Calculated properties

rhombohedral Cd2Al4S7O in R3m | SCAN (remark: doubtful: it includes the strain energy of another functional's geometry) | energy of mixing from CdAl2O4 and CdAl2S4 in the Fd-3m structure: 91.20 meV/atom